DFT results

B2GP-PLYP-D3(BJ)//ωB97X-D3(BJ) gives the gas-phase electron-impact dissociative ionization e + AsOBr → AsBr⁺ + O + 2e (remark: not checked against measurements) a 0 K thermochemical threshold energy of 13.83 eV.

HSE06 on r²SCAN geometries gives an O atom (bonded to 1 In, 2 Ga and 1 Zn; 3.07 Å from the defect) at interstitial H (charge -1; as a hydroxyl; nearest metals Ga at 2.4 Å, In at 2.6 Å, Zn at 2.7 Å, In at 2.7 Å and In at 2.9 Å) in amorphous In-Ga-Zn-O (In:Ga:Zn = 3:1:2) (remark: such values missed their lab check; a learned potential made the glass; metals trap two of the electrons, and in HSE06 such forms are almost never as stable as charge +1; includes a lasting rearrangement of the glass) a ¹⁷O quadrupole coupling constant (C_Q) of 2.41 MHz.